Simulation summary

crystal, space group, case, functional, result
Ge, Fd-3m, "interstitial Cu at the 90° Shockley partial, Burgers vector 1/6⟨112⟩, line along ⟨110⟩, glide plane (111), core structure: glide set, with the single-period reconstruction, one defect per 16.1 Å of line", r2SCAN, "dNN(Cu), bulk, q = +1 2.45 angstrom; Löwdin charge of Cu in the bulk, charge state +1 0.83 e"
platinum (Pt), Fm-3m, "Pt-site Cu impurity at the 60° dislocation (b = 1/2⟨110⟩), b = 1/2⟨110⟩, ξ ∥ ⟨110⟩, (111) glide plane, defect repeated periodically every 8.3 Å along the line", PBEsol, "nearest-neighbor distance of Cu in the bulk 2.73 angstrom; q_Löwdin(Cu), bulk 0.50 e"